{"compound": "AgCaSb", "space_group": "#216", "method": "r2SCAN meta-GGA", "remark": "without LO-TO splitting", "highest zone-center phonon frequency [cm-1]": 180}